DFT results

DFT (PBE) gives ordered NaBiS₁.₅Te₀.₅ (space group Cm) an avg. distance from Bi to its 6 NNs of 2.935 Å.